Calculated properties

According to HISS, an O vacancy with added 2 F near the interface of amorphous SiO2 on amorphous InGaZnO4 (model 2) (at a depth of 0.5 Å in amorphous InGaZnO4 from interface 2) (remark: one site in one model; the defect moves or rebonds away from this site; a lower structure may be missing; not checked against measurements) has a total energy gain from adding 2 free F atoms, with the Fermi level at the top of the valence band of amorphous InGaZnO4 of 2.98 eV, a binding energy of 2 F relative to free atoms (positive = bound), with the Fermi level at midgap of amorphous InGaZnO4 of 6.54 eV and an energy required to remove 2 F as free atoms, with EF at the CBM of amorphous InGaZnO4 of 10.09 eV.
At the HISS level, an O vacancy with added 2 F near the interface of amorphous HfO2 on amorphous InGaZn4O7 (6.7 Å into the amorphous InGaZn4O7 from interface 1) (remark: one site in one model; a nearby site is lower; a lower state of another sort isn't counted; not checked against measurements) shows an E_bind(2 F) referenced to free atoms, positive for binding, q = 0 for both initial and final states of 9.35 eV.
At the HISS level, O vacancy with 2 added F atoms near the amorphous Al2O3/amorphous InGaZn4O7 interface (at a depth of 0.4 Å in amorphous Al2O3 from interface 2) (remark: one site in one model; not checked against measurements) shows an E_bind(2 F) referenced to free atoms, positive for binding, q = 0 for both initial and final states of 10.92 eV.